Q: What does DFT-r2SCAN give for HfZrAu [P4/mmm]?
A: The elastic constant (C11) is 210 GPa, the elastic constant (C12) is 80.1 GPa, the elastic constant (C13) is 115 GPa, the elastic constant (C33) is 175 GPa, the elastic constant (C44) is 77.4 GPa and the elastic constant (C66) is 46.0 GPa.

Q: What does DFT-r2SCAN give for La₅MgZn₆ [Immm]?
A: The elastic constant (C11) is 73.6 GPa, the elastic constant (C12) is 33.2 GPa, the elastic constant (C13) is 21.6 GPa, the elastic constant (C22) is 70.7 GPa, the elastic constant (C23) is 41.0 GPa and the elastic constant (C33) is 69.4 GPa.

Q: What does DFT-r2SCAN give for Y₄MgPd₅ [P4/mmm]?
A: The elastic constant (C11) is 145 GPa, the elastic constant (C12) is 72.9 GPa, the elastic constant (C13) is 68.1 GPa, the elastic constant (C33) is 165 GPa, the elastic constant (C44) is 33.3 GPa and the elastic constant (C66) is 37.1 GPa.

Task: estimate the DFT-r2SCAN result for Sr₃Al₂Si₄ [C2/m].
Answer: elastic constant (C44) 41.9 GPa, elastic constant (C55) 41.3 GPa, elastic constant (C66) 41.4 GPa, elastic constant (C15) -13.8 GPa, elastic constant (C25) -13.5 GPa and elastic constant (C35) -14.1 GPa